compound & case & theory & remark & coverage-induced shift of the transition-state energy from its clean-surface value, both relative to the gas phase [eV] \\
\hline
the reaction RuCp2* → Ru(Cp)* + (Cp)* on Ru(10-15) precovered with 11.8 H per nm² & 1.69 nm² cell & r2SCAN+rVV10//rev-vdW-DF2 & the same calculation in rev-vdW-DF2 missed its lab check on clean surfaces' barriers; it binds differently on the clean surface & 1.34 \\
the reaction SiH3N(CH3)2* → SiH2N(CH3)2* + H* on Si-terminated NiSi2(111) precovered with 7.8 CO per nm² & 1.15 nm² cell & r2SCAN+rVV10//rev-vdW-DF2 & the same calculation in rev-vdW-DF2 missed its lab check on clean surfaces' barriers; the layer has a lower arrangement that the search missed; the layer is metastable; it binds differently on the clean surface & 0.93 \\
HCOOH* decomposition into HCO* and OH* on the Ir(111) surface carrying 3.1 acac groups per nm² & 1.61 nm² cell, acac: acetylacetonate & rev-vdW-DF2 & this method missed its lab check on clean surfaces' barriers; the layer has a lower arrangement that the search missed; counts from the reactant's rearranged layer; the top may be too high, as its layer is in a higher form than the reactant's; the search may have missed a lower arrangement of the layer; it binds differently on the clean surface; the clean surface's cell may differ in width & 0.57 \\
the reaction MoOCl4* → MoOCl3* + Cl* on Si-terminated tetragonal MoSi2(112) precovered with 5.6 I per nm² & 1.24 nm² cell & optB88-vdW//rev-vdW-DF2 & the same calculation in rev-vdW-DF2 missed its lab check on clean surfaces' barriers; the surface itself rearranges; the layer rearranges into a higher form than its reference, and a lower one may exist; the search may have missed a lower arrangement of the layer; it binds differently on the clean surface & 1.52 \\
reaction Co(acac)3* → Co(acac)2* + acac* on Si-terminated CoSi2(111) precovered with 4.0 Si per nm² & 1.49 nm² cell, acac: acetylacetonate & rev-vdW-DF2 & this method missed its lab check on clean surfaces' barriers; DFT didn't follow the whole path; it binds differently on the clean surface; the clean surface's cell may differ in width; the clean surface's value is doubtful & -0.84 \\
dissociative step H$_2$* → 2 H* on the Rh(211) slab precovered to 2.2 hfac nm⁻² & 1.78 nm² cell, hfac: hexafluoroacetylacetonate & RPBE//rev-vdW-DF2 & the search may have missed a lower arrangement of the layer; the clean surface's cell may differ in width & 0.51 \\
reaction MoO2(acac)2* → MoO(acac)2* + O* on Mo(110) precovered with 9.1 NH per nm² & 1.75 nm² cell, acac: acetylacetonate & rev-vdW-DF2 & this method missed its lab check on clean surfaces' barriers; the layer has a lower arrangement that the search missed; the barrier may be too high, as the path starts above the reactants' lowest state; the layer rearranges into a higher form than its reference, and a lower one may exist; it binds differently on the clean surface & 3.34 \\
splitting of adsorbed SiH$_3$N(CH$_3$)$_2$ into adsorbed SiH$_2$N(CH$_3$)$_2$ and one hydrogen adatom on Si-terminated Mo$_3$Si(110) with silicon predeposited at an areal density of 8.9 atoms/nm² & surface cell area 1.35 nm² & rev-vdW-DF2 & this method missed its lab check on clean surfaces' barriers; it binds differently on the clean surface & 1.68 \\
decomposition of TaI$_5$* to TaI$_4$* + I* over silicon-terminated TaSi$_2$(10$\bar{1}$2) with preadsorbed hydrogen (13.8 atoms/nm²) & surface cell area 1.53 nm² & r2SCAN+rVV10//rev-vdW-DF2 & the same calculation in rev-vdW-DF2 missed its lab check on clean surfaces' barriers; the surface itself rearranges; the layer rearranges into a higher form than its reference, and a lower one may exist; the clean surface was searched harder than the layer; it binds differently on the clean surface; the clean surface's value is doubtful & 2.21 \\
reaction HCl* → Cl* + H* on Ni-terminated δ-Ni2Si(100) (axes b < a < c) precovered with 5.7 Cl per nm² & surface cell area 1.05 nm² & rev-vdW-DF2 & this method missed its lab check on clean surfaces' barriers; the clean surface's value is doubtful & 0.04 \\
the reaction Si3H8* → SiH3SiHSiH3* + H* on Co/Si-terminated CoSi(100) precovered with 1.9 (Cp) per nm² & 1.56 nm² cell & RPBE//rev-vdW-DF2 & the clean surface's cell may differ in width; the clean surface's value is doubtful & 0.67 \\
reaction Al(N(CH3)2)3* → Al(N(CH3)2)2* + N(CH3)2* on Al-terminated θ-CuAl2(001) precovered with 2.2 Me-amd per nm² & 1.83 nm² cell, Me-amd: N,N'-dimethylacetamidinate & RPBE//rev-vdW-DF2 & the layer has a lower arrangement that the search missed; the layer rearranges into a higher form than its reference, and a lower one may exist & 2.89 \\
reaction Si3H8* + F* → SiH3SiH2SiH2* + HF* on Ru/Si-terminated CsCl-type RuSi(110) precovered with 12.3 F per nm² & surface cell area 0.97 nm² & r2SCAN+rVV10//rev-vdW-DF2 & the same calculation in rev-vdW-DF2 missed its lab check on clean surfaces' barriers; the layer has a lower arrangement that the search missed; the barrier may be too high, as the path starts above the reactants' lowest state; the surface itself rearranges; the layer rearranges into a lower form than its reference; may include a further rebuilding of the surface; the clean surface was searched harder than the layer & 2.74 \\
elementary step Si$_3$H$_8$* → SiH$_3$SiHSiH$_3$* + H* on the F-precovered (10.1 per nm²) Si-terminated RhSi(011) surface of MnP type, axes b < a < c & surface cell area 1.58 nm² & optB88-vdW//rev-vdW-DF2 & the same calculation in rev-vdW-DF2 missed its lab check on clean surfaces' barriers; the layer has a lower arrangement that the search missed; the surface itself rearranges; counts from the reactant's rearranged layer; the top may be too high, as its layer is in a higher form than the reactant's; may include a further rebuilding of the surface; the clean surface was searched harder than the layer; DFT didn't follow the whole path; it binds differently on the clean surface & -0.50 \\
the reaction Ru(Me-amd)2(CO)2* → Ru(CH3NC(CH3)NCH2)(Me-amd)(CO)2* + H* on Al-terminated RuAl(100) precovered with 4.3 C2H5 per nm² & 1.61 nm² cell, Me-amd: N,N'-dimethylacetamidinate & optB88-vdW//rev-vdW-DF2 & the same calculation in rev-vdW-DF2 missed its lab check on clean surfaces' barriers; it binds differently on the clean surface & 1.05 \\
the reaction SiH3CH3* → SiH2CH3* + H* on Ni/Si-terminated NiSi(111) precovered with 1.9 acac per nm² & 1.54 nm² cell, acac: acetylacetonate & r2SCAN+rVV10//rev-vdW-DF2 & the same calculation in rev-vdW-DF2 missed its lab check on clean surfaces' barriers; the clean surface's cell may differ in width; it binds differently on the clean surface & 0.08 \\
splitting of surface-bound Al(CH$_3$)Cl$_2$ into surface-bound Al(CH$_3$)Cl and Cl on the Al/Co-terminated (110) face of CoAl already carrying 13.2 adsorbed aluminum atoms per square nanometer & surface cell area 0.91 nm² & optB88-vdW//rev-vdW-DF2 & the same calculation in rev-vdW-DF2 missed its lab check on clean surfaces' barriers; the saddle has no imaginary mode on a rigid slab; the clean surface was searched harder than the layer; a reactant or product has no intact minimum; the clean surface's value is doubtful; further bonds break past the saddle & -0.05 \\
decomposition of CH$_3$* to CH$_2$* + H* over aluminum-terminated Al$_3$Ti(110) with preadsorbed carbon (12.1 atoms/nm²) & surface cell area 1.4 nm² & RPBE//rev-vdW-DF2 & the layer has a lower arrangement that the search missed; the surface itself rearranges; counts from the reactant's rearranged layer; the search may have missed a lower arrangement of the layer; may include a further rebuilding of the surface & -0.53 \\